HSE predicts that a neutral Zn vacancy in Sc4IrCu2Zn [R-3m] (32-atom cell, from the pure elements) (remark: doubtful: it includes the strain energy of another functional's geometry) has an energy of formation of 1.4 eV. r2SCAN+rVV10 gives a neutral Ti-on-Zn antisite in TiPd3Zn2 [P4/mmm] (24-atom cell, from the pure elements) (remark: doubtful: it includes the strain energy of another functional's geometry) an energy of formation of 0.1 eV. r²SCAN gives a neutral Ge vacancy (site 3 of 3) in tetragonal Rh₅Ge₇ [I4mm] (36-atom cell, Ge-rich) an energy of formation of 1.7 eV. HSE gives a neutral In vacancy (site 1 of 2) in trigonal Sc₃In₂Al₃N₈ [P3m1] (48-atom cell, from the pure elements) (remark: doubtful: it includes the strain energy of another functional's geometry) an energy of formation of 6.2 eV. WC gives neutral interstitial O in triclinic polonium monosulfide [P1] (24-atom cell, S-rich) (remark: doubtful: it includes the strain energy of another functional's geometry) an energy of formation of -0.2 eV. BEEF-vdW predicts that a neutral La vacancy in MgCu2-type lanthanum dialuminide (24-atom cell, Al-rich) has an energy of formation of 0.6 eV. HSE gives neutral interstitial H in orthorhombic La₂HfO₅ [Cmcm] (48-atom cell, from the pure elements) (remark: doubtful: it includes the strain energy of another functional's geometry) an energy of formation of 1.6 eV. PET-MAD-S 1.6 (machine-learned potential) gives a neutral Ta-on-Pd antisite (site 3 of 4) in tetragonal MgTa₂Pd₉ [P4/mmm] (24-atom cell, from the pure elements) an energy of formation of 1.2 eV. r²SCAN predicts that a neutral Sb-on-In antisite (site 6 of 8) in In8P5Sb3 [Pm] (32-atom cell, from the pure elements) has an energy of formation of 1.9 eV. HSE gives a neutral Sc vacancy (next to 6 Hf and 6 Sc) in trigonal Sc₇Hf₂ [P3̄1m] (27-atom cell, Sc-rich) (remark: doubtful: it includes the strain energy of another functional's geometry) an energy of formation of 2.5 eV. vdW-DF-C09 gives a neutral Bi self-interstitial in monoclinic Sr₄Bi₂O [P2₁/m] (28-atom cell, from the pure elements) (remark: doubtful: it includes the strain energy of another functional's geometry) an energy of formation of 0.5 eV. r2SCAN+SOC predicts that a neutral Si-on-Ti antisite (next to 3 Ni, 7 Si and 2 Ti) in monoclinic HfTi₃Ni₃Si₅ [Pm] (24-atom cell, from the pure elements) (remark: doubtful: it includes the strain energy of another functional's geometry) has an energy of formation of -0.1 eV. HSE predicts that a neutral Ca vacancy (site 1 of 2) in tetragonal Ca₈Pt₅Au [I4̄] (28-atom cell, from the pure elements) (remark: doubtful: it includes the strain energy of another functional's geometry) has an energy of formation of 1.3 eV. rMS-RPBEl gives a neutral Mo vacancy in YZrMo4 [F-43m] (24-atom cell, from the pure elements) an energy of formation of 3.2 eV. MS0 predicts that a neutral Fe-on-Sn antisite in cubic ZrRuFeSn [F4̄3m] (32-atom cell, from the pure elements) (remark: doubtful: it includes the strain energy of another functional's geometry) has an energy of formation of 2.2 eV. MACE-MPA-0 (machine-learned potential) predicts that a neutral W vacancy in orthorhombic TaWSi [Pnma] (24-atom cell, from the pure elements) has an energy of formation of 1.7 eV. SevenNet-l3i5 (machine-learned potential) gives a neutral Pt-on-Ni antisite (site 2 of 3) in tetragonal CoPt₆Ni₅ [P4/mmm] (48-atom cell, from the pure elements) an energy of formation of 0.5 eV. GGA-PBEsol predicts that a neutral La-on-Al antisite in La2AlSi2 [P4/mbm] (30-atom cell, from the pure elements) has an energy of formation of 0.9 eV. optB88-vdW gives a neutral Al vacancy (site 3 of 4) in BaCa3Al8 [R3m] (48-atom cell, from the pure elements) (remark: doubtful: it includes the strain energy of another functional's geometry) an energy of formation of 1.2 eV. DFT-LDA predicts that a neutral P vacancy (site 1 of 2) in orthorhombic Ga₅AlP₂As₄ [Pmm2] (24-atom cell, from the pure elements) (remark: doubtful: it includes the strain energy of another functional's geometry) has an energy of formation of 3.1 eV. HSE predicts that a neutral Pt vacancy in triclinic Sr₂CaPt₆PdB₂ [P1̄] (36-atom cell, from the pure elements) (remark: doubtful: it includes the strain energy of another functional's geometry) has an energy of formation of 2.6 eV. r2SCAN+D3(BJ) predicts that a neutral Na vacancy in NaLiBe2As2 [P-3m1] (54-atom cell, from the pure elements) (remark: doubtful) has an energy of formation of 2.4 eV. HSE predicts that a neutral O vacancy (site 4 of 4) in monoclinic sodium permanganate [P2₁/c] (24-atom cell, from the pure elements) has an energy of formation of 0.0 eV. AM05 predicts that neutral interstitial H in hexagonal Y₁₀Sn₃As₃ [P6̄2m] (32-atom cell, from the pure elements) (remark: doubtful: it includes the strain energy of another functional's geometry) has an energy of formation of -0.7 eV.